First-principles data

Crystal, Symmetry, Case, Theory, Remark, Result
"SiOCH model surface of methylated a-SiO2 (2.8 Si-CH3/nm², 1.4 OH/nm²)", -, "reaction O-H* + Ru(EtCp)2 → O-Ru(EtCp)* + EtCpH (Ru(EtCp)2 = bis(ethylcyclopentadienyl)ruthenium) at a full inhibitor layer of octylphosphonic acid (bound by OctPO3H2 + OH* → PC8H18O3* + H2O; 0.7 per nm²), cell footprint 1.45 nm²", ωB97M-V//r2SCAN+rVV10, not checked against measurements; one patch of a glass that a learned potential made; the slab may have a lower form, "ΔETS (vs. separated reactants) 1.79 eV; activation barrier relative to the adsorbed state 2.82 eV; change in transition-state energy due to the inhibitor (inhibited − uninhibited, most favorable site on each) 0.34 eV; ΔE, separated reactants → adsorbed products 0.97 eV; reaction energy from the separated reactants to the separated products 2.32 eV"
MoO2(NH)Br2/β-Mo2N(001) (mixed Mo/N termination), -, -, rev-vdW-DF2, "some starts fell apart, so it may be short-lived", net adsorbate charge (Bader partitioning of the electron density) -1.79 e; ΔΦ (after minus before adsorption) at one adsorbate per 1.08 nm² 1.11 eV; wavenumber of the stiffest harmonic adsorbate mode 3370 1/cm
molybdenum substituting for tungsten next to one hydrogen adatom in free-standing monolayer 2H-WS2, -, -, rev-vdW-DF2, the same atoms are lower as another defect; such values missed their lab check, charge-state transition level (+/0) referenced to the VBM 0.80 eV; charge-state transition level (+/0) under the CBM 1.06 eV; (+1/0) charge transition level relative to the vacuum level -5.12 eV
gas-phase dissociative ionization e⁻ + Mo(cod)(CO)2 → Mo(cod)(CO) + CO⁺ + 2 e⁻, -, "cod: 1,5-cyclooctadiene", B2GP-PLYP-D3(BJ)//ωB97X-D3(BJ), not checked against measurements, minimum energy thermochemically required for the reaction at 0 K 16.09 eV
amorphous Al2O3 with 7.2 OH per nm², -, "reaction MoCl5 → MoCl4* + Cl* at a full inhibitor layer of 1-octanethiol (bound by OctSH + OH* → C8H17S* + H2O; 4.5 per nm²), less one molecule per cell,, 1.11 nm² cell, gas at 10 Pa", transition-state theory on optB88-vdW//r2SCAN+rVV10, "not checked against measurements; from a constrained structure, not a true saddle; one patch of a glass that a learned potential made; the slab has a lower form; with estimated vibrations", "log10 of the first-order rate constant for reaction of the adsorbed species, in s⁻¹, at 400 °C 1.9"
"H-covered 4H-SiC(000-1) with bilayer steps, apart from the reacting sites", -, "reaction B(CH3)3(g) → B(CH3)2* + CH3* (dissociative adsorption) at two neighbouring atoms of a step's edge (bare Si and bare Si), cell cross-section 2.62 nm² parallel to the surface", ωB97M-V//r2SCAN+rVV10, not checked against measurements; a structure isn't fully relaxed; its electronic state is in doubt, "ΔE_ads before reaction (negative if bound) -1.46 eV; overall reaction energy, from the separated reactants to the product -2.97 eV"
body-centered cubic Ta, -, "V_Ta-mediated Ru_Ta diffusion, path: the lowest for long-range travel", r²SCAN, the same calculation in PBEsol missed its lab check, "pressure derivative of the migration barrier, dE_m/dP 1.7 Å³; biaxial strain sensitivity of the activation energy for migration, (110) plane, tension positive, signed minimum over orientations -33 meV/%; strain derivative of the migration barrier for biaxial strain in the (110) plane (tensile positive), maximum over orientations -7 meV/%; slope of the hopping barrier versus tensile strain for uniaxial loading along [100] -5 meV/%"
amorphous HfO2 surface bearing 6.7 OH groups per nm², -, "reaction O-H* + Hf(MeCp)2Me2 → O-Hf(MeCp)2Me* + CH4 (Hf(MeCp)2Me2 = dimethylbis(methylcyclopentadienyl)hafnium) at a full inhibitor layer of (dimethylamino)trimethylsilane (bound by SiMe3(NMe2) + H* → SiC3H9* + C2H7N; 2.5 per nm²), less one molecule per cell,, 1.19 nm² supercell, gas pressure 10 Pa", transition-state theory on HSE06-D3(BJ)//r2SCAN+rVV10, not checked against measurements; one patch of a glass that a learned potential made; other bonds change too; with estimated vibrations, "lg(r_net / s⁻¹) per site, competing pathways excluded, T = 150 °C -6.2; lg(r_net / s⁻¹) per site, competing pathways excluded, T = 250 °C -5.4; lg(r_net / s⁻¹) per site, competing pathways excluded, T = 350 °C -5.0"
A-type La2O3, -, "substitutional Y impurity at the La site (Y_La), net magnetization 0 μB (q = 0), 1 μB (q = -1)", HSE, such values missed their lab check, "energy released on relaxing charge state 0 from the equilibrium geometry of charge state -1 to its own 1.05 eV; Huang-Rhys parameter for charge state 0, from the relaxed geometry of charge state -1 37; effective mode energy in charge state 0, one-dimensional 0/-1 configuration coordinate 23 meV; effective mode energy in charge state -1, one-dimensional 0/-1 configuration coordinate 21 meV"
monoclinic-phase HfO2(010) capacitor with Mo(110) electrodes and 5.6 excess O atoms per nm², -, Mo atom (bonded to 10 Mo at 2.58 to 3.21 Å and 2 Hf at 3.18 to 3.65 Å; 2.0 Å from the defect's centre; in the electrode's outer plane) at an O vacancy (1.9 Å into the monoclinic HfO2(010) from the electrode's outer plane) in a stack, r²SCAN, one small model of the interface, Bader atomic charge QB(Mo) in the electronic ground state -0.25 e
bare Mo(110) slab, -, "surface Mo atom (bonded to 10 Mo, and to Si of the adsorbate; 0.1 Å above the adsorbate-free surface's top heavy atom) beside reacted SiHCl3 (split into SiH (on Mo) and 3 × Cl (on Mo)), surface coverage 0.89 nm⁻²", r2SCAN ΔSCF on r2SCAN+rVV10 geometries, "its lab check passed, but had no case like this; other products may be lower", binding energy Eb of the molybdenum 3d5/2 level with respect to the Fermi energy after calibration to one experimental line 227.76 eV; binding energy offset of the molybdenum 3d5/2 photoemission peak from the substrate's own peak -0.13 eV; initial-state contribution to the Mo 3d5/2 core-level shift relative to the substrate peak -0.02 eV; ΔBE_final(Mo 3d5/2) vs. substrate peak -0.11 eV
one H2 molecule on free-standing monolayer h-BN with a divacancy, -, -, HSE06-D3(BJ) on r2SCAN+rVV10 geometries, "r2SCAN+rVV10 missed its lab check on the few such cases measured; bonds of the sheet break open; one such state, which may not be the lowest", energy relative to the free gas (dissociated and chemisorbed) -4.43 eV
clean W(110) slab, -, "etch step O3(g) → 3 O (each on 3 W) (O3 breaking its O-O bond), simulation cell with a 1.13 nm² cross-section parallel to the surface", rev-vdW-DF2//r2SCAN+rVV10, not checked against measurements, reaction energy ΔEr from the isolated reactants to the product -13.89 eV
bare Rh(111) slab, -, "Hf atom (bonded to 3 N and 5 C) of intact adsorbed HfCp(NMe2)3, surface coverage 1.01 nm⁻²", r2SCAN ΔSCF on r2SCAN+rVV10 geometries, "its lab check passed, but had no case like this; its calibration, in a metal, may not carry over; less sure for a transition metal in a compound", binding energy Eb of the hafnium 4f7/2 level with respect to the Fermi energy after calibration to one experimental line 15.93 eV
"antipolar orthorhombic (Pbca) ZrO2 with La on 3.12% of the cation sites, Gd on 3.12% of the cation sites and compensating vacancies on 1.56% of the O sites", -, "stress-free, one quasi-random Zr30LaGdO63 cell", r2SCAN+rVV10, -, effective coordination number of O 3.4; mean bond distance of O to its bonded neighbours 2.151 angstrom
substitution of H2O in [CoCl(H2O)5]²⁺ by Cl⁻ to give [CoCl2(H2O)4]⁺ in water, -, -, ωB97M-V/SMD//B3LYP-D4 with no outer waters, "this method missed its lab check; the method's mean absolute error on like measurements is 8.1 log units; a closed shell was kept, though an open one is lower", "log10 K_assoc at T = 25 °C 10.0; standard free energy of reaction (ΔG°_r, 25 °C) -56.9 kJ mol⁻¹"
P at the Σ7 (21-30)[0001] symmetric tilt grain boundary in hcp Ru, -, "replacing Ru, 3.28 solute atoms per nm²", r2SCAN + Landauer transport, this method missed its lab check on pure metals' clean boundaries; the solute changed the boundary's structure; may not be converged, ΔγGB (specific resistance change from the clean GB) 0.253 fΩ m²; Sharvin-corrected specific resistance 0.829 fΩ m²; mean reflection coefficient for electrons 54.8 %; ballistic Landauer conductance per unit area 0.6614 ×10¹⁵ S/m²
ZnInGaO4, R3m, "As on In's site, ordered model, charge +2", HSE, its small supercell probably lowers the symmetry, d_As–O (4 nearest O) 1.89 angstrom; As–O stretching force constant for the 4 nearest O neighbors 4.6 eV/Å²; 5th shortest As–O interatomic distance 1.89 angstrom; bond-stretching force constant k between As and its 5th closest O atom 4.2 eV/Å²; 6th shortest As–O interatomic distance 1.90 angstrom; bond-stretching force constant k between As and its 6th closest O atom 3.3 eV/Å²
"lead-doped ZrO2 in the polar Pca2_1 phase, Pb on 3.12% of cation sites with compensating V_O on 1.56% of O sites", -, "no applied stress, random alloy modelled by one Zr31PbO63 SQS, single-domain, axis convention: 1 the longest axis, 3 parallel to P on the fluorite-referenced branch", GGA-PBEsol, not checked against measurements, elastic constant C44 78 GPa; elastic constant C55 78 GPa; elastic constant C66 109 GPa
"In-Ga-Zn oxide (amorphous, 2:1:1 metal atomic ratio)", -, "O atom (bonded to 2 In and 2 Zn; 3.26 Å from the defect) at interstitial H (charge +1; as a hydroxyl; nearest metals Zn at 2.3 Å, Ga at 2.4 Å, Zn at 2.9 Å, Zn at 3.0 Å and In at 3.0 Å)", HSE06 on r2SCAN geometries, such values missed their lab check; a learned potential made the glass; the structure isn't a minimum in HSE06, ¹⁷O quadrupole coupling constant (C_Q) -1.34 MHz
an isolated pair of neutral Be and Xe atoms, -, "lowest electronic state found, relative to the separate atoms", scalar-relativistic r2SCAN, not checked against measurements, two-body interaction energy at 0.125 Å separation 9843.6 eV; two-body interaction energy at 0.15 Å separation 7194.3 eV; two-body interaction energy at 0.2 Å separation 4239.6 eV; two-body interaction energy at 0.25 Å separation 2668.8 eV; two-body interaction energy at 0.3 Å separation 1767.7 eV; two-body interaction energy at 0.35 Å separation 1231.3 eV
the gas-phase reaction Zn(vinyl)2 → ZnH(vinyl) + C2H2, -, -, PBE0-D3(BJ), -, magnitude of the imaginary frequency at the transition state 722 1/cm; C···H separation in the TS structure for the bond undergoing scission 1.819 angstrom; Zn···C separation in the TS structure for the bond undergoing scission 2.071 angstrom; Zn-H distance of the forming bond at the TS 1.613 angstrom
"germanium-doped Hf0.5Zr0.5O2 in the polar Pca2_1 phase, Ge on 6.25% of cation sites", -, "no applied stress, random alloy modelled by one Hf15Zr15Ge2O64 SQS, single-domain, axis convention: 1 the longest axis, 3 parallel to P on the fluorite-referenced branch", LDA, not checked against measurements, elastic constant C44 84 GPa; elastic constant C55 80 GPa; elastic constant C66 120 GPa
non-crystalline PtAl, -, melted and then quenched, GGA-PBEsol, a learned potential made the glass, shortest Al–Al distance 2.59 angstrom; minimum Al–Pt pair distance r_min 2.35 angstrom; shortest Pt–Pt distance 2.65 angstrom
the reaction IrCp(CO)2(g) + Al(CH3)3(g) + H2(g) → IrAl(s) + CpH(g) + 1/3 C2H2(g) + 2 CO(g) + 7/3 CH4(g), -, -, optB88-vdW//rev-vdW-DF2, "this method missed its lab check, putting depositions too far uphill", "electronic energy of reaction -1.13 eV; reaction free energy ΔG(T = 200 °C, pi = 1 bar for each gas) -2.56 eV; reaction free energy ΔG(T = 300 °C, pi = 1 bar for each gas) -2.87 eV; reaction free energy ΔG(T = 400 °C, pi = 1 bar for each gas) -3.16 eV"
the gas-phase dissociative electron attachment e⁻ + TeMe(SiH3) → TeMe + SiH3⁻, -, -, PBE0-D3(BJ)//ωB97X-D3(BJ), not checked against measurements, minimum energy thermochemically required for the reaction at 0 K 1.27 eV
gaseous Si(SiMe3)Cl3, -, name: trichloro(trimethylsilyl)silane, binary-encounter-Bethe (BEB) theory on Hartree-Fock orbitals with an ωB97M-V threshold, not checked against measurements, Maxwellian-averaged ionization rate coefficient at an electron temperature of 2 eV 3.7e-16 m³/s; Maxwellian-averaged ionization rate coefficient at an electron temperature of 3 eV 3.6e-15 m³/s; Maxwellian-averaged ionization rate coefficient at an electron temperature of 5 eV 2.7e-14 m³/s; Maxwellian-averaged ionization rate coefficient at an electron temperature of 10 eV 1.5e-13 m³/s
gas-phase reaction Be(OEt)2 → Be(OEt) + OEt, -, -, a collision-limit estimate on ωB97M(2)//PBE0-D3(BJ), not checked against measurements, log10 of an upper bound on the high-pressure rate constant in s⁻¹ at 200 °C -35.9; log10 of an upper bound on the high-pressure rate constant in s⁻¹ at 300 °C -26.2; log10 of an upper bound on the high-pressure rate constant in s⁻¹ at 400 °C -19.3
amorphous Ga-Zn oxide (Ga:Zn = 1:2), -, "Zn atom (bonded to 3 O; to 4 O without the defect; 1.52 Å from the defect) at an O vacancy (charge 0; the missing O was bonded to 1 Ga and 3 Zn; nearest metals Zn at 1.5 Å, Ga at 1.7 Å, Zn at 2.0 Å, Zn at 3.1 Å and Zn at 3.2 Å)", r²SCAN, not checked against measurements; a learned potential made the glass; with the core hole its sign may differ, "Zn 1s binding energy shift without final-state effects, relative to the Zn average in the defect-free film 0.63 eV; defect-induced initial-state shift in the Zn 1s binding energy of the same atom 0.40 eV"
H interstitial in 3:1:1 (In:Ga:Zn) amorphous In-Ga-Zn oxide, -, "one H–Zn bond (1.63 Å) and one H–In bond (2.26 Å), first O neighbour of H at 2.58 Å, defect in the -1 charge state", r²SCAN, a learned potential made the glass; this method's wavenumbers just missed their lab check, wavenumber of the stiffest harmonic H mode 1505 1/cm; QB(H) -0.47 e
an N vacancy near the interface of Si4O5N2 on Si(001), -, "1.7 Å into the amorphous Si4O5N2 from interface 1, at a site bonded to 3 Si", r²SCAN, one site in one model; shallow levels aren't counted, most stable defect charge state with the Fermi energy at the top of the silicon valence band 1 e; q at EF = E_CBM of Si -1 e
"magnesium-doped Hf0.5Zr0.5O2 in the polar Pca2_1 phase, Mg on 3.12% of cation sites with compensating V_O on 1.56% of O sites", -, "Zr16Hf15MgO63 SQS (one configuration), (111) film strained biaxially by +2%, collective polarization reversal with role reversal of polar and spacer layers", r2SCAN+rVV10, not checked against measurements; another path to the same state is lower, polarization switching barrier 68.6 meV per formula unit